First-principles data

RPBE ΔSCF on r2SCAN+rVV10 geometries run on bare Ru(0001), surface Ru atom (bonded to 9 Ru, and to O and C of the adsorbate; level with the adsorbate-free surface's top heavy atom; one of 2 alike) beside intact adsorbed Co(CO)3(NO), coverage 0.99 per nm² (remark: its lab check passed, but had no case like this; partly dissociated, with a bond stretched by over 18%) finished: BE(Ru 3d5/2) relative to the Fermi edge with single-line experimental calibration = 279.80 eV, Ru 3d5/2 binding energy shift relative to the substrate peak = -0.19 eV